DFT results

| Compound | Space group | System | Method | Remark | Result |
|---|---|---|---|---|---|
| MnCrB2 | Amm2 | - | PBEsol+DMFT | - | largest local d moment surviving at long times in the paramagnet 1.372 Bohr magnetons; maximum short-time (τ = 0) d-shell moment 2.278 Bohr magnetons |
| YAg2Zn2 | I4/mmm | +2.4% biaxial strain in the (110) plane | PBEsol | without LO-TO splitting | highest phonon wavenumber at q = 0 (without LO–TO splitting) 221 cm-1 |
| In$_6$N$_3$OS$_2$ | C2/m | - | LDA | doubtful: it includes the strain energy of another functional's geometry | enthalpy of formation -0.28 eV per atom |
| ordered Cd$_{0.25}$Hg$_{0.75}$S$_{0.5}$Te$_{0.5}$ | R3m | - | r2SCAN+rVV10 | - | mean atomic volume 29.9 Å^3/atom |
| La2Y2O4TeSe | Amm2 | +2% biaxial strain in the (001) plane | r2SCAN | - | computed lowest direct bandgap 2.528 eV |
| Nb$_3$Co$_2$Cu intermetallic | P$\bar{3}$m1 | uniaxially strained by -1% along [11$\bar{2}$0] | HSE06 | - | computed electronic band gap 0.00 eV |
| CaAuAg intermetallic | Imm2 | - | HSE03 | - | mean atomic volume 23.3 Å^3/atom |
| Na$_2$AuH$_5$ (sodium gold hydride) | I4mm | - | PBEsol | - | conduction-band effective mass 0.45 m0 |
| Au$_3$In intermetallic | Pmmn | uniaxially strained by -2% along [001] | r2SCAN | - | density of states N(E) averaged over approximately E$_F$ ± 0.2 eV 0.306 states/eV per atom |
| Al$_3$PSb$_2$ | P3m1 | - | HSE06 | without LO-TO splitting | highest phonon wavenumber at q = 0 (without LO–TO splitting) 425 cm-1 |
| HfTa2V3C3 | P3m1 | - | PET-OMat-S (machine-learned potential) | - | isotropic shear modulus μ (Hill approximation) 83.98 GPa; isotropic Young's modulus in the Voigt–Reuss–Hill (VRH) scheme 221.2 GPa; stiffness matrix element C11 374.2 GPa; stiffness matrix element C12 111.5 GPa; stiffness matrix element C13 116.4 GPa; stiffness matrix element C33 373.4 GPa |
| AgPt$_7$Ge$_2$ (silver platinum germanide) | Cm | - | PBEsol | - | lowest q = 0 optical phonon frequency ν$_{opt}$ (minus sign if imaginary) 45.21 cm-1 |
| V$_2$Cr$_3$ intermetallic | I4/mmm | -0.5% isotropic strain within the (110) plane | r2SCAN | without LO-TO splitting | highest phonon wavenumber at q = 0 (without LO–TO splitting) 348 cm-1 |
| LaO$_2$SSc | P4mm | - | TPSSh | - | computed electronic band gap 4.11 eV |
| Ca$_2$AgZn$_3$ intermetallic | R$\bar{3}$m | - | PBEsol | - | enthalpy of formation -0.27 eV per atom |
| AsLaRu$_2$Si | I4mm | +1% isotropic strain within the (001) plane | r2SCAN | without LO-TO splitting | highest phonon wavenumber at q = 0 (without LO–TO splitting) 361 cm-1 |